Formula & Space group & Case & Method & Remark & Result \\
\hline
(10-1) monoclinic Sc6AsSe5 surface & C2/m, No. 12 & - & r2SCAN meta-GGA & - & surface energy 0.55 J/m² \\
2H-LiNbSe2 & P63/mmc & - & the study of doping limits (r²SCAN, against HSE06's band edges) & - & n-type doping limit below the conduction-band bottom 0.719 eV; p-type doping limit above the valence-band top -1.93 eV \\
triclinic ZrSn4O10 & P-1, No. 2 & - & r2SCAN meta-GGA & - & formation energy -2.22 eV per atom \\
(332) tetragonal Ta4NiAl surface & P4/mcc, No. 124 & without spin polarization & r2SCAN meta-GGA & - & work function 4.37 eV \\
monoclinic CuCdGaS3 & Cm, No. 8 & Zn_Ga & r²SCAN, against HSE06's band edges & - & defect's acceptor level, above the valence-band top 0.52 eV; defect's deepest level, from the nearer band edge 0.52 eV; peak of the defect's emission 0.82 eV; defect's classical barrier to capture 2.34 eV \\
orthorhombic Ca3Mg4Sn4 & Immm, No. 71 & - & r²SCAN+rVV10 & - & shear modulus 32 GPa; Young's modulus 78 GPa \\
hexagonal TbPt2In & P6_3/mmc, No. 194 & neutral Vac_Pt, platinum-rich environment & r2SCAN meta-GGA & - & formation energy 1.76 eV \\
ZrNi4In & F-43m & (111) surface & r2SCAN meta-GGA & - & surface energy 1.83 J/m² \\
orthorhombic CaCu & Pnma, No. 62 & without spin polarization & r²SCAN+rVV10 & - & volume 23.2 Å³ per atom \\
(110) cubic Sr6In2O surface & Fm-3m, No. 225 & - & r2SCAN meta-GGA & on the first side of (110), N next to Sr, H to In and Sr & barrier to splitting adsorbed NH3 in r2SCAN 0.71 eV; energy of NH3's fragments side by side in r2SCAN -1.78 eV; transition-state energy for splitting NH3 in r2SCAN -0.017 eV \\
orthorhombic Ca3In2Ge3 & Pnma, No. 62 & - & r2SCAN meta-GGA & - & net magnetic moment 0.00 μB per atom \\
Ca2AuSi3 & Fmmm & (110) surface & r2SCAN meta-GGA & - & work function 3.74 eV \\